With DFT (r2SCAN), we obtain for the (110) face of copper indium sulfide (CuInS2) (space group Pnma, No. 62) (9.2 Å thick film) a calculated E_gap of 0.96 eV. In the lab, bulk CuInS2 (I-42d) shows a band gap of 1.53 eV (bulk).
Calculations on molybdenum vanadium platinum selenide (MoVPt2Se8) (space group P2, No. 3) with MN15-L (remark: doubtful) yield an optical reflectivity at a wavelength of 589 nm of 41.65 %, a n(589 nm) of 3.678, an imaginary part of the refractive index at 589 nm of 1.825, a n(193 nm) of 1.689 and an imaginary part of the refractive index at 193 nm of 1.506.
With hybrid DFT (HSE06), we obtain for iron rhodium selenide (FeRh2Se4) (space group P-1, No. 2) a N(E) within ~0.4 eV of EF of 0.218 states/eV per atom and a maximum local spin moment of 2.073 Bohr magnetons.
Calculations on indium aluminum antimonide (InAl2Sb3) (space group Imm2, No. 44) with DFT-PBEsol yield a V/N of 31.0 Å³/atom.
Calculations on the (100) surface of Cu3InSe4 (space group I-42m) (8.4 Å film) with hybrid DFT (HSE06) (remark: doubtful: it includes the strain energy of another functional's geometry) yield a surface energy of 0.60 J/m2.
With r2SCAN0, we obtain for Ru_In in cadmium indium oxide (CdIn2O4) (space group I4_1/amd, No. 141) (1 in every 8 substituted) (remark: doubtful: the cell isn't fully relaxed) a calculated largest eigenvalue gap in the neighborhood of the Fermi level of 2.036 eV, a calculated highest occupied to lowest unoccupied eigenvalue gap of 2.036 eV, a net spin magnetization integrated over the cell of 1 Bohr magnetons and a maximum local spin moment of 0.785 Bohr magnetons.
With r2SCAN+rVV10+SOC, we obtain for the (100) face of LaGaAl3 intermetallic (space group I4mm, No. 107) (10.6 Å thick film) (remark: doubtful) a N(E) within ~0.2 eV of EF of 0.481 states/eV per atom.
Calculations on the (100) face of AuAg2In intermetallic (space group I-4m2, No. 119) (6.3 Å thick film) with r2SCAN+rVV10+SOC (remark: doubtful: it includes the strain energy of another functional's geometry) yield a surface energy of 1.17 J/m2.
With WC, we obtain for the (101) face of LuAu4 intermetallic (space group I4/m, No. 87) (10.5 Å thick film) a N(E) within ~0.2 eV of EF of 0.378 states/eV per atom.
With DFT-PBEsol, we obtain for Ga_Pt in Sc4Pt2PdCu intermetallic (space group R-3m, No. 166) (1 in every 8 substituted) a N(E) within ~0.4 eV of EF of 0.658 states/eV per atom.
With hybrid DFT (HSE06), we obtain for K2CdSnS4 (space group I-42m) a lattice parameter along the a axis of 7.871 Å, a c lattice constant of 6.780 Å, a ρ of 3.460 g cm⁻³, an average nearest-neighbor distance ⟨dNN⟩ of 2.661 Å and a closest atom–atom distance of 2.409 Å. Measurements on K2CdSnS4 (monoclinic) find a density of 3.209 g/cm³ (X-ray density).
Calculations on V_B^0 (4-fold site) in iridium boride (IrB3) (space group P6_3/mmc, No. 194) (cell size N_atoms = 32) with DFT-PBEsol yield a N(E) within ~0.4 eV of EF of 0.440 states/eV per atom.
Calculations on Ti4SiC2Sb(11-20) surface (space group P-6m2, No. 187) (4.7 Å thick film) with hybrid DFT (HSE06) yield a N(E) within ~0.2 eV of EF of 0.395 states/eV per atom.
With r2SCAN+D3(BJ), we obtain for Hf_Ta in tantalum niobium vanadium nitride (Ta2Nb4VN7) (space group P-6m2, No. 187) (25% Hf doping) a calculated highest occupied to lowest unoccupied eigenvalue gap of 0.000 eV.
Calculations on calcium silver tantalum sulfide (CaAgTaS4) (space group Cmcm, No. 63) with SCAN0 yield a calculated largest eigenvalue gap in the neighborhood of the Fermi level of 3.667 eV and a calculated highest occupied to lowest unoccupied eigenvalue gap of 3.667 eV.
With DFT (r2SCAN), we obtain for Lu4Te3S2O2 (space group C2, No. 5) an avg. distance from S to its 4 NNs of 2.612 Å and an avg. distance from O to its 4 NNs of 2.493 Å.